DFT results

| formula | symmetry | system | method | remark | result | measured |
|---|---|---|---|---|---|---|
| alpha-LiH2N | I-4 | neutral Li-site vacancy (VLi) (4-fold site), calculated in a cell of 32 atoms | PBEsol | - | mean radial shift ⟨Δr⟩ of the defect's first neighbours (negative if inward) 0.132 Å; maximum host-atom displacement Δr_max 0.417 Å | - |
| BiSb3Se2Te4 | Cm | - | PET-OMat-S (machine-learned potential) | - | minimum optical phonon frequency ω_min at the Γ point (imaginary modes negative) 36.32 cm⁻¹ | - |
| HfZrS4 | C2/m | sheet, 1 layer | PBE+D3(BJ) | - | cleaving energy 0.40 J/m^2 | - |
| Fe3CoB2(110) slab | Fmm2 | 3.6 Å slab | r2SCAN | - | density of electronic states g(E) within roughly 0.2 eV on either side of the Fermi level 0.595 states/eV per atom; DOS spin polarization near EF -31.48 %; largest atomic spin magnetic moment 2.790 μB | - |
| AgCuAs2S2 | Pmn21 | - | PET-OMat-S (machine-learned potential) | - | VRH shear modulus G 17.61 GPa; VRH-averaged elastic modulus E 47.82 GPa; ν (Hill average) 0.357; longitudinal wave velocity of the polycrystalline aggregate 4.026 km s⁻¹; aggregate shear-wave velocity VS 1.896 km s⁻¹; Debye temperature derived from elastic moduli 227.5 K | - |
| BVS4(100) slab | I-4 | 10.1 Å slab | PBEsol | - | mean nearest-neighbour (NN) spacing 1.941 Å; z_max − z_min of the slab's atomic positions 9.804 Å; minimum interatomic distance 1.800 Å | - |
| β-La(001) slab | - | 15.4 Å slab | PET-OMAD-S (machine-learned potential) | - | E_surf 0.57 J/m^2 | - |
| WMo | C2/m | substitutional Ta on the W site (TaW) (next to 4 Mo and 4 W), 1 out of 12 | PBEsol | - | density of electronic states g(E) within roughly 0.4 eV on either side of the Fermi level 0.542 states/eV per atom | - |
| 3R-MoSe2 | - | nanosheet, 2L | HSE06@PBE | - | calculated direct gap Eg,dir 1.889 eV | bulk MoSe2 (2H, P63/mmc): smallest direct gap 1.69 eV (single crystal, 77 K, A exciton series limit, E perpendicular to c, exciton absorption series) |
| HfO2(100) slab | P42/nmc | 5.3 Å slab | PBE | - | calculated VBM–CBM gap 2.60 eV | HfO2 (phase not stated): band gap 5.6 eV (approximate, gate dielectric) |
| TaMoN2 | P-3m1 | neutral Mo-site vacancy (VMo), 36-atom cell, chemical potentials of the pure elements | PBE | - | defect formation energy 0.91 eV | - |
| SiS2 | - | film, in (110) orientation,, roughly 14 Å in thickness, outermost S sites occupied by Te | PBE | - | electron affinity χ 4.12 eV | - |
| δ3-MoN | - | neutral N-site vacancy (VN) (site 2 of 2), calculated in a cell of 32 atoms | PBEsol | - | mean radial shift ⟨Δr⟩ of the defect's first neighbours (negative if inward) 0.030 Å; maximum host-atom displacement Δr_max 0.103 Å | - |
| W4As4IBr3 | Pm | - | r2SCAN | doubtful: it includes the strain energy of another functional's geometry | mixing energy relative to WAsI and WAsBr in the Pm structure 6.528 meV per atom | - |
| In2GaN3 | C2/m | biaxially strained by +2.25% in the (10-10) plane ({211} in cubic notation) | PBEsol | - | calculated widest DOS gap near the Fermi level EF 0.379 eV; calculated gap between the highest occupied and lowest unoccupied levels 0.379 eV | - |
| Ga2Se2S | P1 | neutral S-site vacancy (VS) (site 2 of 2), calculated in a cell of 30 atoms | optB86b-vdW | - | calculated widest DOS gap near the Fermi level EF 1.287 eV; calculated gap between the highest occupied and lowest unoccupied levels 1.287 eV | - |
| MgNi2Sn(110) slab | Fm-3m | 6.6 Å slab | PBE | - | mean nearest-neighbour (NN) spacing 2.593 Å; z_max − z_min of the slab's atomic positions 4.675 Å; minimum interatomic distance 2.485 Å | - |
| NbSi3C4 | P3m1 | neutral Nb self-interstitial (Nb_i), 32-atom cell, chemical potentials of the pure elements | PBEsol | doubtful: it includes the strain energy of another functional's geometry | defect formation energy 4.06 eV | - |
| Mg3CdF8 | P2/m | neutral F-site vacancy (VF) (site 3 of 4), calculated in a cell of 24 atoms | PBE+D3(BJ) | doubtful | cell spin magnetic moment 0.000 μB; largest atomic spin magnetic moment 0.000 μB | - |
| FePdNi | Imm2 | (010) surface, 8.8 Å film | PBEsol | - | net spin moment 1.31 μB/atom | - |
| PdNiGeSi | P21/m | - | LDA | doubtful: it includes the strain energy of another functional's geometry | formation energy -0.47 eV atom⁻¹ | - |
| HfSiC2 | P3m1 | (11-20) surface, 8.3 Å film | HSE06@PBE | - | electron affinity χ 2.65 eV | - |
| Al5P3As2 | I-4m2 | neutral As-site vacancy (VAs), 50-atom cell, chemical potentials of the pure elements | MACE-MPA-0 (machine-learned potential) | - | defect formation energy 3.22 eV | - |
| YRu2P2(100) slab | I4/mmm | 8.0 Å slab | r²SCAN+SOC | - | vacuum work function 4.23 eV | - |